First-principles data

LuScO3 (C2/m) by PBE -> E_form -3.54 eV per atom
AuSi2N3 (Cmc21), biaxially strained by +1.2% in the (100) plane by PBEsol -> E(ε) − E(0) 2.622 meV per atom, mean biaxial stress (tension positive) 3.597 GPa